compound; space group; theory; mean density of states in a window of roughly ±0.2 eV centred on EF [states/eV per atom]
W4Mo intermetallic; #69; HSE; 0.352